{"compound": "(SF3)(BF4)", "space_group": "P3", "method": "BSE on r2SCAN", "linear dichroism of the S K edge [Mb]": 2.11, "depth of the S K edge's first peak under the conduction band by the Bethe-Salpeter equation [eV]": 7.7}
{"compound": "SiSF8", "space_group": "R3m", "method": "BSE on r2SCAN", "linear dichroism of the S K edge [Mb]": 2.12, "depth of the S K edge's first peak under the conduction band by the Bethe-Salpeter equation [eV]": 8.0}
{"compound": "SiS2F12", "space_group": "R-3", "method": "BSE on r2SCAN", "linear dichroism of the S K edge [Mb]": 2.19, "depth of the S K edge's first peak under the conduction band by the Bethe-Salpeter equation [eV]": 7.4}
{"compound": "SF4", "space_group": "Fdd2", "method": "BSE on r2SCAN", "linear dichroism of the S K edge [Mb]": 1.57, "depth of the S K edge's first peak under the conduction band by the Bethe-Salpeter equation [eV]": 7.2}
{"compound": "cyclodecasulfur (S)", "space_group": "C2/c", "method": "BSE on r2SCAN", "linear dichroism of the S K edge [Mb]": 0.63, "depth of the S K edge's first peak under the conduction band by the Bethe-Salpeter equation [eV]": 2.0}